Simulation summary

* thermal ALD of TaSi2 on its own Si-terminated (10-12) face with Ta(N(CH3)2)5 in the first half-cycle and SiH2Cl2 in the second, doses: 10 Pa for 2 s then 100 Pa for 10 s, with 5 s purges: a mean-field microkinetic model on r²SCAN+rVV10//rev-vdW-DF2 (worse than guessing on published processes) (remark: this model missed its lab check; the model has no sink for the precursor's carbon, so any that stays limits growth; no growth of TaSi2, with solid Si3N4 favoured; that may be false, as this functional puts deposition too far uphill; not yet steady) net Si deposition per ALD cycle at 400 °C 0.016 atoms/nm², net Ta deposition per ALD cycle at 400 °C 0.0081 atoms/nm²
* Ti(CH3CH(CH3)O)4/purge/Si2H6/purge sequence for thermal TiSi2 ALD on C54-TiSi2(111) with Si termination, doses: 10 Pa for 2 s then 100 Pa for 10 s, with 5 s purges: a mean-field microkinetic model on r²SCAN+rVV10//rev-vdW-DF2 (worse than guessing on published processes) (remark: this model missed its lab check; the model has no sink for the precursor's carbon, so any that stays limits growth; saturation is unsure, as dense layers rebuild the surface; no growth of TiSi2, with solid SiC favoured; that may be false, as this functional puts deposition too far uphill; not yet steady) net Si deposition per ALD cycle at 100 °C 0.0066 atoms/nm², net Ti deposition per ALD cycle at 100 °C 0.00 atoms/nm²
* thermal atomic layer deposition of WSi2 from WCl6 followed by SiH3CH3 on the Si-terminated (112) surface of tetragonal WSi2, doses: 10 Pa for 2 s then 100 Pa for 10 s, with 5 s purges: a mean-field microkinetic model on optB88-vdW//rev-vdW-DF2 (worse than guessing on published processes) (remark: this model missed its lab check; some by-products' volatility is assumed; saturation is unsure, as dense layers rebuild the surface; self-limited growth, with solid C favoured; the amount may depend on the film's assumed reach) net Si deposition per ALD cycle at 400 °C 6.8 atoms/nm², net W deposition per ALD cycle at 400 °C 3.4 atoms/nm²
* thermal ALD of TiSi on Si-terminated TiSi(210) (axes b < c < a) from TiCl4, then SiH4, then H2, doses: 10 Pa for 2 s then 100 Pa for 10 s then 100 Pa for 10 s, with 5 s purges: a mean-field microkinetic model on optB88-vdW//rev-vdW-DF2 (worse than guessing on published processes) (remark: this model missed its lab check; some by-products' volatility is assumed; self-limited growth, off the film's composition) net Si deposition per ALD cycle at 400 °C 0.97 atoms/nm², net Ti deposition per ALD cycle at 400 °C 0.51 atoms/nm²